DFT results

Within DD-r2SCAN, nitrogen replacing oxygen in monoclinic gallium oxide (on O bonded to 3 Ga at 1.87 Å on average, magnetization 0 μB per cell at charge +1 and 1 μB per cell at charge 0) (remark: a lower electronic state was found; the host also self-traps holes; such barriers missed their lab check, and real ones can be far lower) is found to have a classical barrier for hole capture at charge state 0 (configuration-coordinate diagram) of 0.05 eV.
O on C's site in 4H-SiC in P63mc (on the quasi-cubic site of C, net spin 1 μB at charge +1 and 0 μB at charge 0, in a metastable form at charge +1) was studied in DD-r2SCAN (remark: such barriers missed their lab check, and real ones can be far lower), where its classical barrier for hole capture at charge state 0 (configuration-coordinate diagram) equals 0.26 eV.
Rhenium replacing gallium in zincblende gallium arsenide (net spin moment: 1 μB for charge +1, 0 μB for charge 0) was studied in DFT (r2SCAN) (remark: such barriers missed their lab check, and real ones can be far lower), where its E$_{b}$,n (classical, CC diagram, q = +1 before capture) equals 1.94 eV, its Marcus barrier height for electron trapping at the defect with charge +1 equals 2.27 eV and its Marcus barrier for hole capture in charge state 0 equals 0.02 eV.
Within HISS, beryllium replacing hafnium in monoclinic hafnium oxide (net spin moment: 1 μB for charge -1, 0 μB for charge -2) (remark: it has rearranged away from the named sites; one charge is never the lowest (negative U); the host also self-traps holes; from an extrapolated curve; such barriers missed their lab check, and real ones can be far lower) is found to have a classical barrier for hole capture at charge state -2 (configuration-coordinate diagram) of 0.00 eV.
The complex formed by an interstitial hydrogen atom and germanium replacing gallium in alpha-gallium nitride (total magnetic moment 1 μB for q = +1 and 0 μB for q = 0, metastable configuration at q = 0) was studied in DFT (r2SCAN) (remark: one charge is never the lowest (negative U); the pair isn't bound at some charges; such barriers missed their lab check, and real ones can be far lower), where its E$_{b}$,n (classical, CC diagram, q = +1 before capture) equals 0.03 eV, its Marcus barrier height for electron trapping at the defect with charge +1 equals 0.03 eV, its classical barrier for hole capture at charge state 0 (configuration-coordinate diagram) equals 0.50 eV and its Marcus barrier for hole capture in charge state 0 equals 0.47 eV.
The complex formed by an interstitial hydrogen atom and carbon at a substitutional site in c-silicon (net spin moment: 1 μB for charge 0, 0 μB for charge -1) was studied in hybrid DFT (HSE06) (remark: such barriers missed their lab check, and real ones can be far lower), where its E$_{b}$,n (classical, CC diagram, q = 0 before capture) equals 0.01 eV and its Marcus barrier height for electron trapping at the defect with charge 0 equals 0.01 eV.
Within hybrid DFT (HSE06), Fe on Si's site in alpha-quartz SiO2 in P3221 (net spin 3 μB at charge +1 and 4 μB at charge 0) (remark: from an extrapolated curve; such barriers missed their lab check, and real ones can be far lower) is found to have a classical barrier for hole capture at charge state 0 (configuration-coordinate diagram) of 0.06 eV and a Marcus barrier for hole capture in charge state 0 of 0.07 eV.
Within DD-r2SCAN, interstitial O in β-Si3N4 in P63/m (net spin 1 μB at charge -1 and 0 μB at charge -2) (remark: one charge is never the lowest (negative U); the carrier changes its orbital on the way; one vibration describes it poorly; such barriers missed their lab check, and real ones can be far lower) is found to have an E$_{b}$,n (classical, CC diagram, q = -1 before capture) of 1.60 eV, a Marcus barrier height for electron trapping at the defect with charge -1 of 0.66 eV and a Marcus barrier for hole capture in charge state -2 of 0.20 eV.
Chromium replacing zirconium in monoclinic zirconia in P2$_{1}$/c (net spin moment: 2 μB for charge 0, 3 μB for charge -1) was studied in DFT (r2SCAN) (remark: such barriers missed their lab check, and real ones can be far lower), where its E$_{b}$,n (classical, CC diagram, q = 0 before capture) equals 0.74 eV and its Marcus barrier height for electron trapping at the defect with charge 0 equals 0.91 eV.
Chromium replacing aluminum in alpha-alumina in R$\bar{3}$c (net spin moment: 4 μB for charge -1, 5 μB for charge -2) was studied in DFT (r2SCAN) (remark: from an extrapolated curve; such barriers missed their lab check, and real ones can be far lower), where its E$_{b}$,n (classical, CC diagram, q = -1 before capture) equals 0.36 eV and its Marcus barrier height for electron trapping at the defect with charge -1 equals 0.34 eV.
Au on In's site in zinc-blende InP in F-43m (net spin 2 μB at charge 0 and 1 μB at charge -1) was studied in DD-r2SCAN (remark: the spin is unsure; from an extrapolated curve; such barriers missed their lab check, and real ones can be far lower), where its E$_{b}$,n (classical, CC diagram, q = 0 before capture) equals 1.22 eV and its classical barrier for hole capture at charge state -1 (configuration-coordinate diagram) equals 0.32 eV.
Within DD-r2SCAN, a vacancy on the gallium sublattice in CuAu-I ordered In$_{0.5}$Ga$_{0.5}$As (net spin moment: 1 μB for charge -2, 0 μB for charge -3) (remark: such barriers missed their lab check, and real ones can be far lower) is found to have an E$_{b}$,n (classical, CC diagram, q = -2 before capture) of 0.02 eV.
Within DFT (r2SCAN), the complex formed by an interstitial hydrogen atom and carbon at a substitutional site in diamond-cubic germanium (total magnetic moment 1 μB for q = 0 and 0 μB for q = -1, metastable configuration at q = -1) (remark: such barriers missed their lab check, and real ones can be far lower) is found to have an E$_{b}$,n (classical, CC diagram, q = 0 before capture) of 0.02 eV, a Marcus barrier height for electron trapping at the defect with charge 0 of 0.02 eV and a Marcus barrier for hole capture in charge state -1 of 0.07 eV.
Within hybrid DFT (HSE06), a vacancy on the zinc sublattice in IGZO in P2/m (cation-ordered structure, total magnetic moment 1 μB for q = +1 and 0 μB for q = 0) (remark: one charge is never the lowest (negative U); the carrier changes its orbital on the way; from an extrapolated curve; such barriers missed their lab check, and real ones can be far lower) is found to have a classical barrier for hole capture at charge state 0 (configuration-coordinate diagram) of 0.00 eV.
Tin replacing aluminum in wurtzite aluminum nitride in P6$_{3}$mc (net spin moment: 0 μB for charge +1, 1 μB for charge 0) was studied in HISS (remark: one charge is never the lowest (negative U); from an extrapolated curve; such barriers missed their lab check, and real ones can be far lower), where its E$_{b}$,n (classical, CC diagram, q = +1 before capture) equals 0.02 eV.
Magnesium replacing hafnium in ordered Hf$_{0.5}$Zr$_{0.5}$O$_{2}$ in Pc (net spin moment: 1 μB for charge -1, 0 μB for charge -2) was studied in hybrid DFT (HSE06) (remark: one charge is never the lowest (negative U); the host also self-traps holes; from an extrapolated curve; such barriers missed their lab check, and real ones can be far lower), where its classical barrier for hole capture at charge state -2 (configuration-coordinate diagram) equals 0.00 eV and its Marcus barrier for hole capture in charge state -2 equals 0.01 eV.
Within hybrid DFT (HSE06), a vacancy on the indium sublattice in bixbyite indium oxide (on In bonded to 6 O at 2.19 Å on average, magnetization 3 μB per cell at charge +2 and 2 μB per cell at charge +1) (remark: the same atoms are lower as another defect; the spin is unsure; from an extrapolated curve; such barriers missed their lab check, and real ones can be far lower) is found to have an E$_{b}$,n (classical, CC diagram, q = +2 before capture) of 0.19 eV.
Aluminum replacing silicon in hafnon (hafnium silicate) (net spin moment: 2 μB for charge +1, 1 μB for charge 0) was studied in hybrid DFT (HSE06) (remark: the same atoms are lower as another defect; from an extrapolated curve; such barriers missed their lab check, and real ones can be far lower), where its classical barrier for hole capture at charge state 0 (configuration-coordinate diagram) equals 0.16 eV and its Marcus barrier for hole capture in charge state 0 equals 0.15 eV.